Mg3Br5Cl, sheet by HSE06 (remark: doubtful: it includes the strain energy of another functional's geometry) -> alloy formation energy referenced to the corresponding MgCl₂ and MgBr₂ sheets 2.502 meV per atom